At the HSE06 level, ZnPbO3 (space group R32) (R32 order with 71% unlike pairs) shows a relative energy vs. R3c ordering of 29.75 meV/atom.